First-principles data

Formula; Space group; Case; Theory; Remark; E_surf [J m-2]
CuPt-ordered In0.5Ga0.5Sb(11-20) surface; No. 160; film thickness 8.9 Å; DFT (LDA); doubtful: it includes the strain energy of another functional's geometry; 0.53
L10 NiPt(110) surface; -; film thickness 3.8 Å; DFT-PBE; -; 2.03
C54 TiGe2; Fddd; (010) surface, 6.4 Å film; SevenNet-0 (machine-learned potential); -; 0.82
Fe3Ni4; C2/m; (001) surface, 11.6 Å film; SevenNet-0 (machine-learned potential); -; 1.47